Calculated properties

formula; space group; system; functional; result; lab value
tetragonal Rh3Ni3Ru2Al8; P4/mmm; +1% biaxial strain in the (001) plane; SevenNet-0 (machine-learned potential); "energy relative to the unstrained structure 1.070 meV atom⁻¹; mean in-plane stress (negative in compression) 1.254 GPa"; -
orthorhombic Nb3VCr2Co2; Pmm2; -; r²SCAN; "density of states N(E) averaged over approximately EF ± 0.4 eV 0.881 states/eV per atom; ΔE relative to the I4mm configuration -16.59 meV atom⁻¹"; -
Rb2PbGe2Te4; C2/m; -; SevenNet-0 (machine-learned potential); volume per atom 37.1 Å³ per atom; -
SrO2; Pnma; -1.6% biaxial strain in the (001) plane; PBEsol; "unit-cell parameter a 8.050 Å; cell parameter along the b axis 4.790 Å; lattice parameter c 5.279 Å; theoretical density 3.903 g/cm3; nearest-neighbor distance averaged over all atoms 1.820 Å; shortest bond length from O to its first coordination sphere 1.486 Å"; unstrained SrO2 (tetragonal, I4/mmm): density 4.78 g/cm³ (298 K)